Al₂Se₄Zn [I4̄2m] by WC (remark: doubtful: it includes the strain energy of another functional's geometry) → relative energy vs. the P4̄2m polymorph -0.18 meV per atom